Computed values

Al(Hf) substitutional point defect at the 180° domain wall with (010) wall plane in FE orthorhombic Pca2_1 Hf₀.₅Zr₀.₅O₂, tetragonal pattern retained, polar layers in registry, alternating cation planes along c, -1% biaxial strain perpendicular to the polar axis, charge state -1, defect at fractional (0, 0, 0) of the non-polar parent, 53 Å² of wall area per defect by r2SCAN+rVV10 (remark: not checked against measurements; the wall slides freely from some places; the wall is held partway through a step, so it depends on the defects' spacing; uncorrected for its images' field, which can attract the wall) → defect–domain-wall binding energy (positive = attractive) 0.364 eV
P on the N site at the 180° domain boundary on the (213̄0) plane in wurtzite GaN, IDB* domain wall, kink-to-kink distance 2½ cells, step carried by the kinks already present, charge state q = 0, planar defect density of 1 per 87 Å² of wall by PBEsol on r2SCAN+rVV10 geometries (remark: not checked against measurements) → defect–domain-wall binding energy (positive = attractive) 0.029 eV, absolute value of the defect energy difference between the two domains 0.000 eV